At the ωB97M-V/SMD//B3LYP-D4 level, the reaction of the silicon oxynitride model cluster Si(OSiH$_3$)$_2$(NH$_2$)-NHSiH$_3$ with aqueous H$_2$F$_3$⁻ to break the Si–N bond (3 extra explicit H2O, [etchant] = 1 M, associative pathway) (remark: this method missed its lab check) shows an electronic energy of the third intermediate relative to the separated reactants (adduct) of -168.8 kJ/mol, an electronic energy of the fourth transition state relative to the separated reactants (Si-N breaks) of -135.1 kJ/mol and an electronic energy of the product complex relative to the separated reactants of -189.5 kJ/mol.